Relaxed structures from a DFT study of interstitial H in amorphous In-Ga-Zn oxide (In:Ga:Zn = 1:4:1)

They can include metastable forms and reference structures, such as a clean host or a free molecule. Learned potentials proposed many of the starting structures, and made any amorphous part.

A periodic cell (Ga48HIn12O102Zn12, charge +1), relaxed in r2SCAN:
175
Lattice="12.9534 0 0 0 12.9534 0 0 0 12.9534" pbc="T T T"
Ga 8.268 7.336 0.008
Zn 0.456 0.344 0.06
O 3.605 12.012 0.064
O 4.723 5.413 0.183
O 1.754 8.985 0.406
Ga 0.302 10.088 0.389
O 8.841 9.092 0.521
O 9.957 6.488 0.747
O 2.733 3.405 0.889
Ga 2.919 5.334 1.123
Zn 10.598 8.283 1.268
O 7.38 6.317 1.39
Zn 7.343 9.947 1.468
In 7.204 1.76 1.651
O 5.841 3.314 1.742
O 10.239 3.679 1.706
Ga 9.657 12.446 1.652
O 1.178 0.255 1.811
Zn 5.507 6.77 1.755
O 9.175 1.267 1.943
In 12.376 4.653 1.97
Zn 2.842 8.557 2.041
In 2.796 11.84 1.956
O 11.364 0.076 2.137
O 12.718 2.626 2.219
O 3.615 6.723 2.201
O 0.599 10.731 2.165
O 8.263 11.479 2.334
In 1.857 2.203 2.371
O 1.449 5.139 2.447
Ga 10.924 1.994 2.468
O 3.755 10.169 2.49
In 9.204 5.395 2.58
O 6.353 8.802 2.77
O 3.439 0.66 3.037
O 11.187 8.776 2.958
Ga 12.78 12.283 3.034
O 1.444 7.971 3.262
O 6.544 0.721 3.38
Zn 6.079 4.351 3.389
O 11.283 5.612 3.445
O 8.909 7.209 3.637
Ga 1.901 6.314 3.808
In 0.026 9.324 3.762
Ga 4.9 1.372 3.881
O 7.968 4.084 3.909
Ga 7.156 7.591 3.917
Zn 5.006 9.832 3.899
Ga 7.674 12.239 3.896
O 5.876 6.232 4.012
O 4.742 3.164 4.215
O 11.168 1.988 4.324
O 1.764 2.804 4.36
Ga 10.057 8.454 4.353
O 11.928 11.202 4.378
O 0.786 0.015 4.591
O 6.599 11.063 4.815
Zn 0.085 1.966 4.882
O 3.231 5.528 4.879
O 9.139 12.707 4.891
O 9.244 9.939 5.011
Ga 3.185 3.694 5.066
Ga 11.883 6.081 5.098
O 4.044 8.38 5.085
Zn 2.686 12.806 5.053
O 3.696 11.105 5.229
O 0.761 6.233 5.38
Ga 4.619 6.661 5.375
O 1.123 9.866 5.487
O 4.435 0.787 5.614
Ga 10.071 1.236 5.552
O 11.298 7.795 5.582
Ga 7.996 3.845 5.747
O 7.234 8.127 5.696
Ga 2.901 9.553 5.934
Ga 0.169 11.446 5.875
Ga 10.142 11.361 5.965
Ga 7.602 9.907 6.094
O 9.071 2.464 6.438
O 11.404 4.88 6.394
In 5.315 11.886 6.384
O 8.464 5.435 6.539
O 10.856 0.103 6.789
O 12.826 2.107 6.83
O 6.546 3.127 6.793
O 3.49 3.162 6.783
O 11.694 10.682 6.876
Ga 5.038 1.998 6.962
O 5.366 6.053 6.962
O 1.607 12.333 6.98
O 5.985 10.058 7.114
Ga 1.32 6.273 7.183
O 8.77 10.85 7.269
In 7.202 6.89 7.41
O 6.383 0.493 7.456
Ga 12.37 3.762 7.533
In 11.683 8.791 7.539
O 1.105 4.502 7.746
O 2.962 6.759 7.758
O 2.785 9.61 7.782
Ga 0.724 0.804 7.855
In 10.066 5.66 7.885
H 6.331 3.924 8.023
In 7.95 1.714 8.114
O 0.114 7.33 8.105
O 4.282 12.022 8.211
Ga 2.432 3.307 8.321
O 10.124 7.723 8.325
Ga 2.631 11.344 8.349
Ga 4.322 5.687 8.509
Ga 10.965 0.175 8.725
O 4.461 1.727 8.739
O 7.284 8.467 8.798
O 12.72 12.551 8.839
O 11.325 4.361 8.943
Ga 6.073 9.894 8.92
O 9.13 0.145 9.01
O 1.547 1.89 9.05
O 6.118 4.297 8.966
Ga 8.548 11.334 9.037
Ga 5.508 0.081 9.243
O 8.345 6.139 9.175
Zn 3.425 8.292 9.17
O 8.677 3.329 9.262
O 3.574 4.228 9.396
O 6.785 11.519 9.541
O 11.442 1.811 9.556
O 12.455 9.56 9.641
Ga 8.872 8.025 9.724
Ga 5.033 3.011 9.913
O 4.721 6.791 9.902
Ga 0.223 7.886 9.901
O 6.66 1.59 10.042
O 1.941 11.581 10.035
Ga 10.34 3.192 10.06
Ga 7.695 4.694 10.052
O 4.775 9.564 10.149
O 9.095 9.912 10.13
Ga 12.915 11.277 10.272
O 1.95 8.069 10.439
O 11.048 11.877 10.536
Zn 0.269 2.043 10.638
O 12.428 6.532 10.921
O 4.668 12.721 10.89
O 1.291 3.677 11.221
Ga 2.872 12.519 11.344
O 9.898 4.47 11.387
O 9.53 7.406 11.38
O 6.603 4.993 11.472
Ga 7.579 1.453 11.611
O 9.431 1.67 11.552
Ga 5.353 6.457 11.607
Ga 10.695 0.319 11.714
O 4.592 2.935 11.714
O 2.013 1.139 11.834
Ga 0.607 5.28 11.774
Ga 5.516 9.169 11.8
O 6.758 7.753 11.87
In 10.065 10.151 11.909
Ga 10.792 6.056 11.973
Ga 2.747 2.844 12.074
O 12.112 1.373 12.159
Ga 2.482 7.854 12.15
O 0.434 11.496 12.15
O 4.278 7.961 12.467
Ga 5.422 12.152 12.494
O 2.029 6.103 12.607
O 7.538 2.935 12.771
O 6.739 0.41 12.936
Zn 9.532 3.3 12.909
Ga 5.849 3.917 12.907
O 12.17 5.072 12.939
O 11.669 9.285 12.916
O 6.151 10.509 12.859
O 9.852 12.032 12.852

A periodic cell (Ga48HIn12O102Zn12, charge +1), relaxed in HSE06:
175
Lattice="12.9534 0 0 0 12.9534 0 0 0 12.9534" pbc="T T T"
Zn 0.481 0.326 0.032
O 12.202 5.132 0.034
Ga 8.275 7.328 0.019
O 3.608 12.017 0.046
O 4.735 5.405 0.185
O 1.741 8.965 0.393
Ga 0.305 10.081 0.364
O 8.84 9.087 0.528
O 9.959 6.495 0.762
O 2.726 3.405 0.897
Ga 2.922 5.34 1.127
Zn 10.6 8.29 1.294
O 7.392 6.317 1.401
Zn 7.347 9.957 1.474
In 7.196 1.736 1.627
O 5.864 3.304 1.735
O 10.239 3.68 1.719
Zn 5.516 6.769 1.75
Ga 9.669 12.46 1.662
O 1.195 0.264 1.794
O 9.168 1.274 1.936
In 2.818 11.863 1.937
In 12.386 4.651 1.992
Zn 2.843 8.563 2.027
O 0.61 10.748 2.122
O 11.362 0.099 2.163
O 3.627 6.729 2.185
O 12.718 2.635 2.258
O 8.278 11.49 2.343
In 1.856 2.202 2.371
O 1.452 5.159 2.447
Ga 10.915 2.008 2.492
O 3.736 10.189 2.494
In 9.22 5.404 2.594
O 6.363 8.811 2.785
O 3.448 0.664 3.026
O 11.22 8.732 2.995
Ga 12.801 12.299 3.013
O 1.463 7.98 3.27
O 6.545 0.716 3.364
Zn 6.104 4.338 3.389
O 11.288 5.603 3.451
O 8.915 7.223 3.636
In 0.062 9.356 3.715
Ga 1.892 6.321 3.814
Ga 4.907 1.37 3.873
O 7.984 4.11 3.932
Ga 7.162 7.591 3.921
Zn 4.997 9.829 3.894
Ga 7.68 12.245 3.901
O 5.882 6.236 4.015
O 4.748 3.16 4.205
O 11.151 1.99 4.344
O 1.774 2.812 4.344
O 11.981 11.194 4.334
Ga 10.065 8.457 4.377
O 0.799 0.027 4.577
O 6.61 11.077 4.828
Zn 0.087 1.969 4.872
O 3.228 5.532 4.877
O 9.133 12.707 4.914
Ga 3.196 3.696 5.05
O 9.256 9.946 5.029
Ga 11.874 6.087 5.101
O 4.051 8.383 5.094
Zn 2.696 12.806 5.056
O 3.707 11.109 5.24
O 0.75 6.247 5.379
Ga 4.62 6.663 5.366
O 1.139 9.866 5.465
O 4.454 0.784 5.604
Ga 10.066 1.232 5.573
O 11.238 7.756 5.636
O 7.252 8.128 5.7
Ga 7.999 3.845 5.763
Ga 0.177 11.433 5.846
Ga 2.907 9.557 5.932
Ga 10.116 11.367 6.014
Ga 7.605 9.909 6.095
O 11.393 4.881 6.384
In 5.322 11.884 6.387
O 9.051 2.45 6.454
O 8.455 5.433 6.56
O 10.835 0.097 6.814
O 12.812 2.108 6.822
O 3.479 3.146 6.763
O 6.537 3.128 6.791
O 11.698 10.663 6.833
Ga 5.036 1.993 6.957
O 5.356 6.087 6.972
O 1.587 12.334 6.975
O 5.997 10.064 7.117
Ga 1.305 6.277 7.183
O 8.77 10.829 7.298
In 7.199 6.895 7.407
O 6.383 0.496 7.458
Ga 12.355 3.763 7.515
In 11.675 8.794 7.545
O 1.088 4.503 7.726
Ga 0.704 0.803 7.847
O 2.943 6.757 7.764
O 2.788 9.623 7.775
In 10.071 5.689 7.866
H 6.305 3.909 8.002
In 7.941 1.711 8.13
O 0.108 7.341 8.103
O 4.279 12.031 8.196
Ga 2.417 3.309 8.291
Ga 2.629 11.354 8.334
O 10.142 7.723 8.363
Ga 4.304 5.697 8.509
O 4.458 1.725 8.728
Ga 10.952 0.186 8.753
O 7.295 8.458 8.801
O 12.707 12.562 8.841
O 6.092 4.282 8.944
O 11.296 4.365 8.908
Ga 6.087 9.886 8.917
O 9.115 0.142 9.011
O 1.53 1.901 9.027
Ga 8.55 11.328 9.06
Ga 5.507 0.08 9.232
O 8.342 6.132 9.166
Zn 3.411 8.297 9.173
O 8.653 3.311 9.306
O 3.558 4.223 9.367
O 6.785 11.511 9.537
O 11.427 1.827 9.563
O 12.46 9.56 9.63
Ga 8.873 8.014 9.74
Ga 5.006 3.01 9.902
O 4.706 6.776 9.914
Ga 0.214 7.882 9.9
O 6.646 1.584 10.04
Ga 7.647 4.695 10.009
O 1.941 11.597 10.017
Ga 10.34 3.22 10.052
O 4.795 9.545 10.141
O 9.09 9.907 10.163
Ga 12.907 11.278 10.256
O 1.938 8.072 10.441
O 11.037 11.889 10.525
Zn 0.264 2.05 10.633
O 12.434 6.527 10.927
O 4.673 12.707 10.877
O 1.28 3.678 11.243
Ga 2.882 12.524 11.322
O 9.982 4.439 11.424
O 9.516 7.375 11.391
O 6.592 4.98 11.453
Ga 7.575 1.453 11.599
O 9.419 1.637 11.577
Ga 5.352 6.447 11.61
Ga 10.697 0.314 11.722
O 4.575 2.947 11.703
O 2.029 1.139 11.822
Ga 0.611 5.287 11.792
Ga 5.52 9.155 11.796
O 6.753 7.739 11.889
In 10.049 10.149 11.937
Ga 10.802 6.053 11.999
Ga 2.738 2.848 12.083
Ga 2.485 7.845 12.142
O 0.429 11.481 12.123
O 12.122 1.353 12.152
O 4.276 7.959 12.457
Ga 5.424 12.142 12.477
O 2.051 6.095 12.597
O 7.531 2.926 12.761
O 6.731 0.405 12.92
Zn 9.533 3.272 12.918
Ga 5.849 3.908 12.9
O 11.657 9.294 12.927
O 6.144 10.501 12.852
O 9.892 12.019 12.874
